Computed values

reaction Ru(acac)2(CO)2(g) + 6 (CH3)2NNH2(g) → Ru(s) + 6 CH3NCH2(g) + 6 HCN(g) + 6 CO(g) + 13 H2(g), acac: acetylacetonate
functional: ωB97M-V with measured sublimation enthalpies
remark: this method missed its lab check
ΔHr at 298 K: 13.67 eV